unsupported 8-cation-layer ZrO2 (010) slab cleaved from the centrosymmetric orthorhombic Pbcn phase, indexed on a 5.0 × 5.6 × 5.2 Å cell, bare | r2SCAN+rVV10 (remark: not checked against measurements; the Pbcn crystal isn't quite a minimum; the film left that phase as it relaxed, and what it became depends on the search) | d_1,2 (cation layers numbered from the surface, mean of both surfaces): 2.662 Å | d_2,3 (cation layers numbered from the surface, mean of both surfaces): 2.651 Å | d_3,4 (cation layers numbered from the surface, mean of both surfaces): 2.640 Å | d_4,5 (cation layers numbered from the surface, mean of both surfaces): 2.637 Å